DFT results

At the DFT (PBEsol) level, Hf$_2$ZrCN$_2$ (P$\bar{3}$m1, No. 164) (uniaxial [0001] strain of +2%) shows a DOS within ~0.2 eV of E$_F$ of 0.269 states/eV per atom, an energy difference ΔE with respect to the unstrained lattice of 5.665 meV atom⁻¹ and a uniaxial stress (tension positive) of 7.724 GPa.